Simulation summary

* bilayer of BiTeCl (Te-Bi-Cl from the bottom) on BiTeCl (Cl-Bi-Te from the bottom) sliding from AcB CaB to AcB AbC stacking, registry given bottom first, anions in caps: DFT-LDA (remark: not checked against measurements; the LDA lacks long-range dispersion) interlayer binding energy E_b 13.08 meV/Å²
* 3L MoS2/WS2/MoS2 (AbA BcB CaC, bottom → top), anion positions in capital letters, lowest plane first, strained to remove the lattice mismatch: rev-vdW-DF2 (remark: not checked against measurements; this method probably binds layers somewhat too strongly) areal binding energy per interlayer interface 22.46 meV/Å²